{"formula": "Pt(111)-electrode/monoclinic HfO₂(010)/Pt(111)-electrode structure", "case": "interstitial O (1.9 Å into the monoclinic HfO2(010) from the electrode's outer plane; nearest its centre are O at 0.0 Å, Pt at 2.0 Å and Hf at 2.1 Å) in a stack", "xc": "PBEsol on r2SCAN geometries", "remark": "atoms' shifts narrowly missed their lab check; one small model of the interface", "initial-state Pt 4f binding-energy shift caused by the defect (mean over 2 atoms 3.4 Å from the defect's centre) [eV]": -0.06, "initial-state Pt 4f binding-energy shift caused by the defect (one atom 3.5 Å from the defect's centre) [eV]": -0.04, "initial-state O 1s binding-energy shift caused by the defect (one atom 3.5 Å from the defect's centre) [eV]": -0.05}